Formula; Case; Theory; Remark; Intensity-weighted mean harmonic frequency [cm^-1]; Harmonic frequency ω of the deuterated analog (D for H) [cm^-1]
amorphous SiO2 surface model (OH coverage = 4.1 nm⁻²); "band of the C-C stretch of CH bonded to two C (mixed with the bend of CH bonded to two C; the highest in wavenumber of 4 such; 2 modes per cell) at the reacting site after the step O-H* + SiPh(OMe)3 → O-SiPh(OMe)2* + MeOH, computational cell 1.5 nm² in area"; r²SCAN+rVV10; "such values missed their lab check in r2SCAN+rVV10; one small patch, and a learned potential made the glass; the product may have lower forms"; 1622; 1583